Calculated properties

We ran r2SCAN on intermetallic Hf₂CrMn₂Fe in C2/m (remark: doubtful) and found that its lowest optical phonon frequency at Γ (imaginary shown as negative) is 136.4 cm⁻¹.

We ran PBEsol on FrK₂I₂Br in Cm and found that its atomic volume is 44.9 A^3/atom.